Computed values

We ran HSE06+D3(BJ) on a freestanding sheet of HfSeTe in C2/m (1 layer) (remark: doubtful: this k-mesh is coarse for a metal) and found that its electron affinity is 4.70 eV. When Cu substituting for Al in Ta4AlC3 in P63/mmc (25% Cu) is calculated with PBEsol, the density of states within about 0.4 eV of the Fermi level is 0.323 states/eV per atom.